GaCl3 adsorbed on α-quartz SiO2(0001) with 9.7 geminal silanols per nm², coverage 0.70 per nm², intact by r2SCAN+rVV10 → surface deformation energy 0.49 eV, deformation energy of the adsorbate 0.33 eV, interaction energy of adsorbate and substrate frozen in their adsorbed geometries -2.08 eV, non-local dispersion part of the adsorption energy -0.31 eV, change in zero-point energy upon adsorption 0.03 eV, highest harmonic vibrational frequency of the adsorbate 436 cm-1
CH$_{3}$C(C)CHC(C)CH$_{2}$ on Ru(0001) with 3.9 preadsorbed O atoms per nm², slab area 1.02 × 10⁻¹⁴ cm² per cell by rev-vdW-DF2 → minimum adsorbate–surface C–Ru distance 1.95 Å, maximum C-C bond length within the adsorbate 1.50 Å
bare NiAl(110), C atom (bonded to 2 F, and to Ni of the surface) of intact adsorbed CF2, coverage 1.08 per nm² by r2SCAN ΔSCF on r2SCAN+rVV10 geometries (remark: not checked against measurements; at best metastable, as a reacted form is lower) → XPS chemical shift of C 1s vs. C bonded to 2 F in CF$_{2}$(g) (adsorbate-free surface work function added) -6.25 eV, C 1s BE shift due to initial-state effects, relative to C with bonds to 2 F in CF$_{2}$ vapor, with the adsorbate-free surface's WF added 0.51 eV, screening contribution ΔE$_{scr}$ to the C 1s XPS shift from C with 2 F nearest neighbours in CF$_{2}$ vapour, after adding the surface's pre-adsorption work function -6.76 eV
polar orthorhombic (Pca21) HfO2 with Sc on 6.25% of the cation sites and W on 3.12% of the cation sites, stress-free, one quasi-random Hf29Sc2WO64 cell, single domain, axis 1 the long one and 3 along the polarization as counted from fluorite by HSE06 (remark: not checked against measurements) → piezoelectric charge constant d33 -1.7 pm/V, piezoelectric charge constant d31 -5.5 pm/V, piezoelectric charge constant d32 -1.5 pm/V, piezoelectric charge constant d15 -4.4 pm/V, piezoelectric charge constant d24 5.4 pm/V, d33,f (clamped film, along c) -3.47 pm/V
Si•(O₂Si) dangling bond near the Si(001)/SiO$_{2}$ boundary in interface model 2, 0.9 Å into the amorphous SiO2 from interface 1, total charge 0, reaction: Si• + HF → Si-F + H by r2SCAN (remark: one path at one site in one model; a route with other bond changes is lower; the released atom ends up bonded, not free; an end point may not be fully relaxed; more than one step, with one saddle converged; the path dips below its end; only H's modes are counted; not checked against measurements) → ΔE$_{ZPE}$‡ (forward, H) -0.182 eV, ZPE correction to the forward barrier (D) -0.129 eV, ZPE correction to the reverse activation energy (H) -0.103 eV, ΔE$_{ZPE}$,rev (D) -0.073 eV, reaction ZPE change, products minus reactants, with ¹H -0.079 eV, ZPE correction to ΔE$_{rxn}$ with D in place of H -0.056 eV
Si-terminated C11b MoSi2(112) with a flat, clean surface, cut with its top layer 0.67 Å above the next (Si) layer, primitive surface cell by r2SCAN (remark: not checked against measurements) → fraction of electron reflection that is interband 0.04
As–Ba pair (neutral atoms, isolated), head-on approach along the lowest potential curve found, at the stated c.m. energy by scalar-relativistic LDA (remark: not checked against measurements) → minimum approach distance at an energy of 1 eV 2.025 Å, minimum approach distance at an energy of 3 eV 1.929 Å, minimum approach distance at an energy of 10 eV 1.736 Å, minimum approach distance at an energy of 30 eV 1.492 Å, minimum approach distance at an energy of 100 eV 1.193 Å, minimum approach distance at an energy of 300 eV 0.921 Å
reaction Rh(acac)(cod)* → Rh(CH3C(O)CHC(CH2)O)(cod)* + H* on Rh(111) precovered with 0.6 acac per nm², 1.57 nm² cell, acac: acetylacetonate, cod: 1,5-cyclooctadiene by harmonic transition-state theory on r2SCAN+rVV10//rev-vdW-DF2 (remark: the same calculation in rev-vdW-DF2 missed its lab check on clean surfaces' barriers; the slab's lower magnetic state isn't used; may be too fast, as any rise to the separated fragments isn't counted) → log10 of the forward rate constant in s⁻¹ at 200 °C 10.1, log10 of the forward rate constant in s⁻¹ at 300 °C 10.6, log10 of the forward rate constant in s⁻¹ at 400 °C 10.9
antipolar o-Hf$_{0.5}$Zr$_{0.5}$O$_{2}$ (100) film (Pbca, freestanding, 6 cation layers thick), hkl relative to a 10.0 Å × 5.2 Å × 5.1 Å cell, alternating Hf and Zr cation planes, each surface covered with 3 H$_{2}$O per 27 Å² cell by r2SCAN+rVV10 (remark: not checked against measurements; some molecules are loosely bound and turn easily; sensitive to the arrangement of H) → vertical distance from cation layer 1 to cation layer 2, counted from the face where the vacuum level is higher 2.307 Å, vertical distance from cation layer 2 to cation layer 3, counted from the face where the vacuum level is higher 2.697 Å, vertical distance from cation layer 3 to cation layer 4, counted from the face where the vacuum level is higher 2.314 Å, vertical distance from cation layer 4 to cation layer 5, counted from the face where the vacuum level is higher 2.696 Å, vertical distance from cation layer 5 to cation layer 6, counted from the face where the vacuum level is higher 2.303 Å
OH-terminated 4H-SiC(0001) (one OH per surface Si atom), MoF6 adsorbed, 0.98 nm² of surface per supercell by optB88-vdW//r2SCAN+rVV10 (remark: not checked against measurements; an electron probably moves on adsorption; on the hexagonally stacked one of this polytype's two terraces) → molecular adsorption energy (negative if bound) -0.39 eV
aluminum-doped HfO$_{2}$ in the polar Pca2_1 phase, Al on 6.25% of cation sites with compensating V_O on 1.56% of O sites, Hf$_{30}$Al$_{2}$O$_{63}$ SQS (one configuration), (001) film strained biaxially by -2%, collective polarization reversal, o-t-o path by LDA (remark: the same calculation in r2SCAN+rVV10 missed its lab check; real films switch at far lower fields) → intrinsic E$_{c}$ from the steepest slope of the path (forward) 10.7 MV/cm, homogeneous-switching coercive field from the path's steepest slope, backward 9.1 MV/cm
polar orthorhombic (Pca21) ZrO2 with Mg on 3.12% of the cation sites and compensating vacancies on 1.56% of the O sites, (001) film at -3% biaxial strain, one quasi-random Zr31MgO63 cell, uniform polarization reversal through the tetragonal structure by r2SCAN (remark: not checked against measurements) → polarization switching barrier 36.0 meV per formula unit, energy difference between the reversed and initial states at fixed dopant positions 11.2 meV per formula unit, spontaneous polarization P$_{s}$ (half the switched charge along c) 57.7 μC/cm²